DFT results

compound  theory  remark  result  expt.
a-Ti$_{0.7}$Hf$_{0.3}$O$_{1.71}$N$_{0.19}$/4H-SiC insulator-semiconductor interface  r2SCAN with hybrid band edges  a learned potential made the glass; this method failed a lab check: barrier for electrons  electron barrier height -0.397 eV  -
Zr$_{2}$InN(0001) contact to Bi$_{2}$SiO$_{5}$(100)  r2SCAN+rVV10 with HSE06 band edges  this method failed a lab check: a barrier's change between two metals on one substrate  Φ$_{Bn}$ 1.22 eV  -
Ni$_{2}$Ge(100) contact to SiO$_{2}$(110) [I$\bar{4}$2d]  r2SCAN+rVV10 with HSE06 band edges  this method failed a lab check: a barrier's change between two metals on one substrate  Φ$_{Bn}$ 2.15 eV; Φ$_{Bp}$ 5.68 eV  -
Hf$_{5}$Ge$_{3}$(10$\bar{1}$0) contact to Bi$_{2}$GeO$_{5}$(110)  r2SCAN+rVV10 with HSE06 band edges  this method failed a lab check: a barrier's change between two metals on one substrate  Φ$_{Bn}$ 0.52 eV  -
Pb(110)/BiOBr monolayer junction  r2SCAN+rVV10 with HSE06 band edges  this method failed a lab check: a barrier's change between two contacts, against spectra  Φ$_{Bn}$ -0.535 eV  -
film of Mo$_{3}$Si on AlGaN$_{2}$(10$\bar{1}$0)  r2SCAN with HSE06 band edges  this method failed its lab check  Φ$_{Bn}$ 1.91 eV; Φ$_{Bp}$ 2.27 eV  -
TiTe$_{2}$/PbI$_{2}$ monolayer junction  r2SCAN+rVV10 with HSE06 band edges  this method failed a lab check: a barrier's change between two contacts, against spectra  Φ$_{Bn}$ 0.658 eV  -
a-Al$_{0.9}$Zn$_{0.1}$O$_{1.45}$/4H-SiC insulator-semiconductor interface  r2SCAN with hybrid band edges  a learned potential made the glass; this method failed a lab check: barrier for electrons  electron barrier height 0.499 eV  -
Rh(111)/BiOCl monolayer junction  r2SCAN+rVV10 with HSE06 band edges  this method failed a lab check: a barrier's change between two contacts, against spectra  Φ$_{Bn}$ -0.212 eV  -
film of PtSn$_{2}$ on Ga$_{2}$AsSb(001)  r2SCAN with HSE06 band edges  this method failed its lab check  Φ$_{Bn}$ 0.14 eV; Φ$_{Bp}$ 0.27 eV  -
a-ScO$_{1.09}$N$_{0.27}$/Si insulator-semiconductor interface  r2SCAN with hybrid band edges  a learned potential made the glass; this method failed its lab check  electron barrier height 1.227 eV  -
film of WSi$_{2}$ on Ga$_{2}$AsSb(110)  r2SCAN with HSE06 band edges  this method failed a lab check: a barrier's change between two contacts on one III–V crystal; this method failed a lab check: a barrier's change between two nitrides or other such compounds on Si or Ge  Φ$_{Bn}$ 0.07 eV; Φ$_{Bp}$ 0.35 eV  -
Pd(001)/SiO$_{2}$(001) (α-cristobalite type) interface  r2SCAN+rVV10 with HSE06 band edges  -  Φ$_{Bn}$ 2.66 eV  Pd on SiO2 (amorphous): Schottky barrier for electrons 4.2 eV (film)
film of MnSi on AlN(000$\bar{1}$)  r2SCAN with HSE06 band edges  this method failed its lab check  Φ$_{Bn}$ 2.02 eV; Φ$_{Bp}$ 3.59 eV  -
NbP(001) contact to Ba$_{3}$In$_{2}$O$_{6}$(001)  r2SCAN+rVV10 with HSE06 band edges  this method failed a lab check: a barrier's change between two metals on one substrate  Φ$_{Bn}$ 0.78 eV; Φ$_{Bp}$ 1.33 eV  -
TaP(001) contact to Ge(111)  r2SCAN+rVV10 with HSE06 band edges  this method failed a lab check: a barrier's change between two metals on one substrate  Φ$_{Bn}$ 0.78 eV; Φ$_{Bp}$ -0.11 eV  -
Ti$_{3}$InN(100) contact to KMgH$_{3}$(100)  r2SCAN+rVV10 with HSE06 band edges  this method failed a lab check: a barrier's change between two metals on one substrate  Φ$_{Bn}$ 0.01 eV; Φ$_{Bp}$ 3.61 eV  -
P4/mmm NbIr(100) on P4/nmm BiOF(001)  r2SCAN+rVV10 with HSE06 band edges  this method failed a lab check: a barrier's change between two metals on one substrate  Φ$_{Bn}$ 2.14 eV  -
I4/m Nb21S8(110) on C2/m As2Te3(201)  r2SCAN+rVV10 with HSE06 band edges  this method failed a lab check: a barrier's change between two metals on one substrate  Φ$_{Bn}$ 0.34 eV; Φ$_{Bp}$ 0.24 eV  -
MnZn3 on 4H-SiC(0001)  r2SCAN with HSE06 band edges  this method failed its lab check  Φ$_{Bn}$ 1.27 eV; Φ$_{Bp}$ 1.86 eV  -
a-AlO$_{0.33}$N$_{0.78}$/4H-SiC insulator-semiconductor interface  r2SCAN with hybrid band edges  a learned potential made the glass; this method failed a lab check: barrier for electrons  electron barrier height 0.437 eV  -
Ca(110) contact to Bi$_{2}$SiO$_{5}$(110)  r2SCAN+rVV10 with HSE06 band edges  this method failed a lab check: a barrier's change between two metals on one substrate  Φ$_{Bn}$ 0.19 eV  -
Zn(0001)/β-NaFeO2-type LiGaO$_{2}$(100) interface  r2SCAN+rVV10 with HSE06 band edges  -  Φ$_{Bn}$ 1.81 eV  -
CuTe on GaN(0001)  r2SCAN with HSE06 band edges  this method failed its lab check  Φ$_{Bn}$ 0.47 eV; Φ$_{Bp}$ 2.68 eV  -
Ir$_{2}$P(111) contact to PbI$_{2}$(0001) [4H polytype]  r2SCAN+rVV10 with HSE06 band edges  this method failed a lab check: a barrier's change between two metals on one substrate  Φ$_{Bn}$ 0.96 eV  -
film of MoAl$_{5}$ on InGaP$_{2}$(001)  r2SCAN with HSE06 band edges  this method failed its lab check  Φ$_{Bn}$ 0.61 eV  -
P42/mnm IrO2(110) on R-3m GeSb2Te4(0001)  r2SCAN+rVV10 with HSE06 band edges  this method failed a lab check: a barrier's change between two metals on one substrate  Φ$_{Bn}$ 0.12 eV; Φ$_{Bp}$ 0.00 eV  -
P63/mmc Hf(10-11) on Pnnm FeSe2(001)  r2SCAN+rVV10 with HSE06 band edges  this method failed a lab check: a barrier's change between two metals on one substrate  Φ$_{Bn}$ 0.67 eV; Φ$_{Bp}$ 0.88 eV  -
CuS(0001) contact to Rb$_{2}$Se(111)  r2SCAN+rVV10 with HSE06 band edges  this method failed a lab check: a barrier's change between two metals on one substrate  Φ$_{Bn}$ 2.29 eV; Φ$_{Bp}$ 0.34 eV  -
film of Zr$_{5}$Ge$_{3}$ on InGaAs$_{2}$(001)  r2SCAN with HSE06 band edges  this method failed its lab check  Φ$_{Bn}$ -0.23 eV; Φ$_{Bp}$ 0.75 eV  -
Rh(111)/BiOBr monolayer junction  r2SCAN+rVV10 with HSE06 band edges  this method failed a lab check: a barrier's change between two contacts, against spectra  Φ$_{Bn}$ -0.429 eV  -
a-Ti$_{0.9}$Sc$_{0.1}$O$_{1.95}$/4H-SiC insulator-semiconductor interface  r2SCAN with hybrid band edges  a learned potential made the glass; this method failed a lab check: barrier for electrons  electron barrier height -0.332 eV  -